r2SCAN+U gives a random solid solution of YV₀.₂₅Co₀.₇₅O₃ (Pnma) a ΔH_f of -2.8 eV atom⁻¹.
r²SCAN gives a random solid solution of Si₀.₇₃₃Tc₀.₂₆₇C (F-43m) a ΔH_f of 0.1 eV atom⁻¹.